An H atom (neighbours Zn at 1.67 Å (which has 3 O), Zn at 1.68 Å (3 O); nearest O at 2.52 and 2.65 Å) at an O vacancy holding one H (charge 0; as H on metal; the missing O was bonded to 1 Ga and 3 Zn; nearest metals Zn at 1.7 Å, Zn at 2.0 Å, Ga at 2.2 Å, Zn at 2.7 Å and Zn at 3.0 Å) in non-crystalline Ga-Zn oxide of metal composition Ga:Zn = 1:1 was studied in HSE06 on r2SCAN geometries (remark: not checked against measurements; a learned potential made the glass; it may ionize in a larger cell; this form is never the stable one in HSE06), where its ¹H isotropic hyperfine coupling constant equals 22.8 MHz, its principal value of A(¹H) with the smallest magnitude equals 21.1 MHz, its principal value of A(¹H) with the second-largest magnitude equals 21.3 MHz and its largest-magnitude eigenvalue of the ¹H hyperfine matrix equals 25.9 MHz.